Simulation summary

With rev-vdW-DF2, we obtain for CH3O adsorbed on the Rh(211) surface with 1.7 preadsorbed EtCp ligands per nm² (1.78 nm² cell) a d(O_ads–Rh_surf), shortest of 2.07 Å, a longest C-H bond length in the adsorbate of 1.11 Å and a C–O bond distance in the adsorbate of 1.43 Å.